Calculated properties

crystal & space group & system & theory & work function φ [eV] \\
\hline
BaRu2O6 & Pbam & (100) surface, 6.0 Å film & r²SCAN+D3(BJ)-ATM & 4.17 \\
Ti$_{2}$W & P2$_{1}$/m, monoclinic & (010) surface, 4.5 Å slab & r²SCAN+SOC & 4.41 \\